DFT results

- TiNi2Al5 (I4/mmm), neutral C interstitial, 32-atom cell: r2SCAN largest shift of a host atom 0.106 Å